{"formula": "GaBP2", "sg": "P3m1", "xc": "HLE17", "calculated smallest direct gap [eV]": 1.464}
{"formula": "Na3VS3Se", "sg": "R3m", "case": "on the lattice of Ag3VS3Se", "xc": "HSE06", "calculated smallest direct gap [eV]": 3.059}